PBE0-D3(BJ)/SMD//B3LYP-D4 with no outer waters run on aqueous conversion of [PbF(OH)(H2O)2] (seesaw, singlet) to [PbF(OH)] (bent, singlet), reaction balanced with liquid water (remark: not checked against measurements) finished: standard Gibbs energy change at 25 °C = -2.4 kJ/mol
LC-ωPBE-D3(BJ)/SMD//B3LYP-D4 with no outer waters run on the aqueous conversion of [MgF(OH)(H2O)4] (distorted octahedral, singlet) to [MgF(OH)(H2O)3] (trigonal bipyramidal, singlet), balanced by liquid water (remark: not checked against measurements) finished: standard Gibbs energy change at 25 °C = -10.0 kJ/mol
r2SCAN-D4/SMD//B3LYP-D4 with no outer waters run on aqueous conversion of [YF3(H2O)4] (capped octahedral, singlet) to [YF3(H2O)5] (dodecahedral, singlet), reaction balanced with liquid water (remark: not checked against measurements) finished: standard Gibbs energy change at 25 °C = 6.8 kJ/mol
LC-ωPBE-D3(BJ)/SMD//B3LYP-D4 with no outer waters run on aqueous conversion of [Cu(C2H3O2)(H2O)] (linear, singlet, ligand bound by 1 carboxyl O) to [Cu(C2H3O2)(H2O)2] (T-shaped, singlet, ligand bound by 1 carboxyl O), balanced by liquid water; ligand, in any protonation state: acetate (remark: not checked against measurements) finished: standard Gibbs energy change at 25 °C = 8.1 kJ/mol
r2SCAN-D4/SMD//B3LYP-D4 with no outer waters run on the aqueous conversion of [In(NH3)3(H2O)3]³⁺ (octahedral, singlet) to [In(NH3)3(H2O)4]³⁺ (pentagonal bipyramidal, singlet), balanced by liquid water (remark: not checked against measurements) finished: standard Gibbs energy change at 25 °C = 19.4 kJ/mol
PBE0-D3(BJ)/SMD//B3LYP-D4 with no outer waters run on the aqueous conversion of [Fe(C3H2O4)(H2O)4]⁺ (octahedral, sextet, ligand bound by 2 carboxyl O) to [Fe(C3H3O4)(OH)(H2O)3]⁺ (octahedral, sextet, ligand bound by 2 carboxyl O, protonated at carboxyl O), balanced by liquid water; ligand, in any protonation state: malonate (remark: not checked against measurements) finished: standard Gibbs energy change at 25 °C = 21.6 kJ/mol
ωB97M-V/SMD//B3LYP-D4 with no outer waters run on aqueous conversion of C3H4O4 (singlet, protonated at carboxyl O ×2) to C3H4O4 (singlet, closed by a hydrogen bond from an acidic OH to another of its oxygens, protonated at carboxyl O ×2), ligand, in any protonation state: malonate (remark: not checked against measurements) finished: standard Gibbs energy change at 25 °C = -3.6 kJ/mol
r2SCAN-D4/SMD//B3LYP-D4 with no outer waters run on aqueous conversion of [Ag(H2O)5]⁺ (trigonal bipyramidal, singlet) to [Ag(H2O)4]⁺ (tetrahedral, singlet), reaction balanced with liquid water (remark: not checked against measurements; a structure keeps a stray imaginary mode) finished: standard Gibbs energy change at 25 °C = 1.9 kJ/mol
ωB97M-V/SMD//B3LYP-D4 with no outer waters run on aqueous conversion of [Hf(C6H6O7)(H2O)5]²⁺ (dodecahedral, singlet, ligand bound by 1 alcohol OH and 2 carboxyl O, protonated at carboxyl O and coordinated alcohol O) to [Hf(C6H6O7)(H2O)5]²⁺ (square antiprismatic, singlet, ligand bound by 1 alcohol O and 2 carboxyl O, protonated at carboxyl O ×2), ligand, in any protonation state: citrate (remark: not checked against measurements) finished: standard Gibbs energy change at 25 °C = -2.7 kJ/mol
LC-ωPBE-D3(BJ)/SMD//B3LYP-D4 with no outer waters run on aqueous conversion of [Ta(C7H3NO4)(OH)3(H2O)] (pentagonal bipyramidal, singlet, ligand bound by 2 carboxyl O and 1 ring N) to [TaO(C7H3NO4)(OH)(H2O)] (octahedral, singlet, ligand bound by 2 carboxyl O and 1 ring N), balanced by liquid water; ligand, in any protonation state: dipicolinate (remark: not checked against measurements) finished: standard Gibbs energy change at 25 °C = 22.5 kJ/mol
ωB97M-V/SMD//B3LYP-D4 with no outer waters run on octahedral-to-trigonal-bipyramidal conversion of singlet [HfF2(OH)3(H2O)]⁻ into singlet [HfF2(OH)3]⁻ in water, reaction balanced with liquid water (remark: not checked against measurements) finished: standard Gibbs energy change at 25 °C = 10.2 kJ/mol
PBE0-D3(BJ)/SMD//B3LYP-D4 with no outer waters run on aqueous conversion of [Zn(C6H5O)(H2O)5]⁺ (octahedral, singlet, ligand bound by 1 phenolic O) to [Zn(C6H5O)(H2O)4]⁺ (trigonal bipyramidal, singlet, ligand bound by 1 phenolic O), balanced by liquid water; ligand, in any protonation state: phenolate (remark: not checked against measurements) finished: standard Gibbs energy change at 25 °C = -0.2 kJ/mol
PBE0-D3(BJ)/SMD//B3LYP-D4 with no outer waters run on aqueous conversion of [HfCl2(OH)2(H2O)2] (distorted octahedral, singlet) to [HfCl2(OH)2(H2O)3] (capped octahedral, singlet), reaction balanced with liquid water (remark: not checked against measurements) finished: standard Gibbs energy change at 25 °C = 32.0 kJ/mol
LC-ωPBE-D3(BJ)/SMD//B3LYP-D4 with no outer waters run on aqueous conversion of [VO2(C2H4NO2)(H2O)] (distorted trigonal bipyramidal, singlet, ligand bound by 1 amine N and 1 carboxyl O) to [VO2(C2H4NO2)(H2O)2] (octahedral, singlet, ligand bound by 1 amine N and 1 carboxyl O), balanced by liquid water; ligand, in any protonation state: glycinate (remark: not checked against measurements) finished: standard Gibbs energy change at 25 °C = 18.0 kJ/mol
LC-ωPBE-D3(BJ)/SMD//B3LYP-D4 with no outer waters run on aqueous conversion of [Hf(HPO4)(H2O)6]²⁺ (dodecahedral, singlet, ligand bound by 2 phosphoryl O, protonated at phosphoryl O) to [Hf(H2PO4)(OH)(H2O)4]²⁺ (pentagonal bipyramidal, singlet, ligand bound by 2 phosphoryl O, protonated at phosphoryl O ×2), balanced by liquid water; ligand, in any protonation state: phosphate (remark: not checked against measurements) finished: standard Gibbs energy change at 25 °C = -3.2 kJ/mol
PBE0-D3(BJ)/SMD//B3LYP-D4 with no outer waters run on aqueous conversion of [Cd(C2H6O7P2)(H2O)4] (octahedral, singlet, ligand bound by 2 phosphoryl O, protonated at alcohol O and phosphoryl O ×2) to [Cd(C2H6O7P2)(H2O)5] (octahedral, singlet, ligand bound by 1 phosphoryl O, protonated at alcohol O and phosphoryl O ×2), balanced by liquid water; ligand, in any protonation state: 1-hydroxyethane-1,1-diphosphonate (remark: not checked against measurements) finished: standard Gibbs energy change at 25 °C = 11.5 kJ/mol
PBE0-D3(BJ)/SMD//B3LYP-D4 with no outer waters run on aqueous conversion of [MnCl(OH)(H2O)4]⁺ (octahedral, quintet) to [MnCl(OH)(H2O)3]⁺ (square pyramidal, quintet), reaction balanced with liquid water (remark: not checked against measurements) finished: standard Gibbs energy change at 25 °C = 2.2 kJ/mol
r2SCAN-D4/SMD//B3LYP-D4 with no outer waters run on aqueous conversion of [Sn(H3SiO4)(OH)3(H2O)2] (distorted octahedral, singlet, ligand bound by 1 O, protonated at O ×3) to [Sn(H3SiO4)(OH)3(H2O)] (trigonal bipyramidal, singlet, ligand bound by 1 O, protonated at O ×3), balanced by liquid water; ligand, in any protonation state: silicate (remark: not checked against measurements) finished: standard Gibbs energy change at 25 °C = 14.6 kJ/mol
PBE0-D3(BJ)/SMD//B3LYP-D4 with no outer waters run on the aqueous conversion of [ScF4(H2O)2]⁻ (octahedral, singlet) to [ScF4(H2O)]⁻ (trigonal bipyramidal, singlet), balanced by liquid water (remark: not checked against measurements) finished: standard Gibbs energy change at 25 °C = 1.3 kJ/mol
ωB97M-V/SMD//B3LYP-D4 with no outer waters run on the aqueous conversion of [Ga(H2P2O7)(H2O)4]⁺ (octahedral, singlet, ligand bound by 2 phosphoryl O, protonated at phosphoryl O ×2) to [Ga(H2P2O7)(H2O)5]⁺ (octahedral, singlet, ligand bound by 1 phosphoryl O, protonated at phosphoryl O ×2), balanced by liquid water; ligand, in any protonation state: pyrophosphate (remark: not checked against measurements) finished: standard Gibbs energy change at 25 °C = 14.5 kJ/mol
r2SCAN-D4/SMD//B3LYP-D4 with no outer waters run on aqueous conversion of [Ce(C2H3O2)(H2O)7]²⁺ (tricapped trigonal prismatic, doublet, ligand bound by 2 carboxyl O) to [Ce(C2H3O2)(H2O)8]²⁺ (capped square antiprismatic, doublet, ligand bound by 1 carboxyl O), balanced by liquid water; ligand, in any protonation state: acetate (remark: not checked against measurements; Ce's f orbital was held fixed, which can move it by several kJ/mol) finished: standard Gibbs energy change at 25 °C = -1.5 kJ/mol
ωB97M-V/SMD//B3LYP-D4 with 12 explicit outer waters and a learned potential's vibrations run on aqueous conversion of [In(C4H4O5)(H2O)3]⁺ (octahedral, singlet, ligand bound by 1 alcohol OH and 2 carboxyl O, protonated at coordinated alcohol O) to [In(C4H4O5)(H2O)4]⁺ (capped trigonal prismatic, singlet, ligand bound by 1 alcohol OH and 2 carboxyl O, protonated at coordinated alcohol O), balanced by liquid water; ligand, in any protonation state: L-malate (remark: not checked against measurements; unsure by about 10 kJ/mol) finished: standard Gibbs energy change at 25 °C = 2.0 kJ/mol
LC-ωPBE-D3(BJ)/SMD//B3LYP-D4 with no outer waters run on aqueous conversion of [MoO2(H3SiO4)2(H2O)2] (distorted octahedral, singlet, ligand bound by 2 O, protonated at O ×6) to [MoO2(H3SiO4)2(H2O)] (trigonal bipyramidal, singlet, ligand bound by 2 O, protonated at O ×6), balanced by liquid water; ligand, in any protonation state: silicate (remark: not checked against measurements) finished: standard Gibbs energy change at 25 °C = -3.9 kJ/mol
ωB97M-V/SMD//B3LYP-D4 with 12 explicit outer waters and a learned potential's vibrations run on aqueous conversion of [La(C2H4O7P2)(H2O)5]⁻ (square antiprismatic, singlet, ligand bound by 3 phosphoryl O, protonated at alcohol O) to [La(C2H5O7P2)(OH)(H2O)5]⁻ (square antiprismatic, singlet, ligand bound by 2 phosphoryl O, protonated at alcohol O and phosphoryl O), balanced by liquid water; ligand, in any protonation state: 1-hydroxyethane-1,1-diphosphonate (remark: not checked against measurements; unsure by about 10 kJ/mol) finished: standard Gibbs energy change at 25 °C = 21.0 kJ/mol
r2SCAN-D4/SMD//B3LYP-D4 with no outer waters run on aqueous conversion of [Ce(C6H5O7)(H2O)6] (capped square antiprismatic, doublet, ligand bound by 1 alcohol OH and 2 carboxyl O, protonated at coordinated alcohol O) to [Ce(C6H5O7)(H2O)5] (dodecahedral, doublet, ligand bound by 3 carboxyl O, protonated at alcohol O), balanced by liquid water; ligand, in any protonation state: citrate (remark: not checked against measurements; Ce's f orbital was held fixed, which can move it by several kJ/mol) finished: standard Gibbs energy change at 25 °C = 1.4 kJ/mol
ωB97M-V/SMD//B3LYP-D4 with no outer waters run on the aqueous conversion of [Cu(C3H2O4)2(H2O)]²⁻ (square pyramidal, doublet, ligand bound by 4 carboxyl O) to [Cu(C3H2O4)2(H2O)2]²⁻ (square pyramidal, doublet, ligand bound by 3 carboxyl O), balanced by liquid water; ligand, in any protonation state: malonate (remark: not checked against measurements) finished: standard Gibbs energy change at 25 °C = 23.0 kJ/mol
ωB97M-V/SMD//B3LYP-D4 with 12 explicit outer waters and a learned potential's vibrations run on aqueous conversion of [Sr(H2O)9]²⁺ (capped square antiprismatic, singlet) to [Sr(H2O)7]²⁺ (capped trigonal prismatic, singlet), reaction balanced with liquid water (remark: not checked against measurements; unsure by about 10 kJ/mol) finished: standard Gibbs energy change at 25 °C = 7.0 kJ/mol
ωB97M-V/SMD//B3LYP-D4 with 12 explicit outer waters and a learned potential's vibrations run on aqueous conversion of [In(H2NSO3)(H2O)5]²⁺ (octahedral, singlet, ligand bound by 1 amide N) to [In(H2NSO3)(H2O)6]²⁺ (pentagonal bipyramidal, singlet, ligand bound by 1 amide N), balanced by liquid water; ligand, in any protonation state: sulfamate (remark: not checked against measurements; unsure by about 10 kJ/mol) finished: standard Gibbs energy change at 25 °C = 8.0 kJ/mol
ωB97M-V/SMD//B3LYP-D4 with no outer waters run on aqueous conversion of [Mg(NH3)(H2O)5]²⁺ (octahedral, singlet) to [Mg(NH3)(H2O)4]²⁺ (trigonal bipyramidal, singlet), reaction balanced with liquid water (remark: not checked against measurements) finished: standard Gibbs energy change at 25 °C = 16.7 kJ/mol
ωB97M-V/SMD//B3LYP-D4 with 12 explicit outer waters and a learned potential's vibrations run on aqueous conversion of [CrO2F2(H2O)] (trigonal bipyramidal, singlet) to [CrO2F2(H2O)2] (octahedral, singlet), reaction balanced with liquid water (remark: not checked against measurements; unsure by about 10 kJ/mol) finished: standard Gibbs energy change at 25 °C = 13.0 kJ/mol
ωB97M-V/SMD//B3LYP-D4 with no outer waters run on aqueous conversion of [In(C2H3O2)(H2O)5]²⁺ (octahedral, singlet, ligand bound by 1 carboxyl O) to [In(C2H3O2)(H2O)4]²⁺ (octahedral, singlet, ligand bound by 2 carboxyl O), balanced by liquid water; ligand, in any protonation state: acetate (remark: not checked against measurements) finished: standard Gibbs energy change at 25 °C = 9.0 kJ/mol
PBE0-D3(BJ)/SMD//B3LYP-D4 with no outer waters run on the aqueous conversion of [In(C3H5O3)(H2O)4]²⁺ (octahedral, singlet, ligand bound by 1 alcohol OH and 1 carboxyl O, protonated at coordinated alcohol O) to [In(C3H5O3)(H2O)6]²⁺ (capped trigonal prismatic, singlet, ligand bound by 1 carboxyl O, protonated at alcohol O), balanced by liquid water; ligand, in any protonation state: L-lactate (remark: not checked against measurements) finished: standard Gibbs energy change at 25 °C = 35.2 kJ/mol